formula & space group & case & method & remark & vacuum work function [eV] \\
\hline
GeSb2Se4 & R3m & sheet, 2 layers & r2SCAN+rVV10 & doubtful & 4.5 \\